Ti$_3$AlGe (Pm$\bar{3}$m) by PET-OMAD-S (machine-learned potential) => isotropic shear modulus μ (Hill approximation) 33.83 GPa, Hill-averaged Young's modulus 90.45 GPa, C11 251.4 GPa, C12 12.76 GPa, C44 9.12 GPa, Poisson's ratio from the Hill-averaged bulk and shear moduli 0.337
Ag$_3$OI (Pm$\bar{3}$m) by MACE-MPA-0 (machine-learned potential) => isotropic shear modulus μ (Hill approximation) 10.26 GPa, Hill-averaged Young's modulus 29.30 GPa, C11 83.47 GPa, C12 60.59 GPa, C44 9.54 GPa, Poisson's ratio from the Hill-averaged bulk and shear moduli 0.428
rock-salt MgS by DFT-PBE => isotropic shear modulus μ (Hill approximation) 51.94 GPa, Hill-averaged Young's modulus 126.3 GPa, C11 139.4 GPa, C12 41.42 GPa, C44 54.00 GPa, maximum zone-centre vibrational frequency of the computational cell 293.5 1/cm
cubic BaSnO3 (Pm-3m), at 5 GPa by DFT-PBE => isotropic shear modulus μ (Hill approximation) 98.70 GPa, Hill-averaged Young's modulus 246.2 GPa, C11 300.6 GPa, C12 93.36 GPa, C44 95.56 GPa [lab value: BaSnO3 (cubic, Pm-3m) at ambient pressure: shear modulus = 99.9 GPa (ceramic, 298 K, about 95% dense), Young's modulus = 244 GPa (ceramic, 298 K, about 95% dense)]